Within TM, BaCuSn2Ge (barium copper tin germanide) in No. 107 is found to have a mean atomic volume of 24 Å3/atom.
SrMgZnN2 (strontium magnesium zinc nitride) in No. 107 was studied in r2SCAN, where its mean atomic volume equals 16 Å3/atom.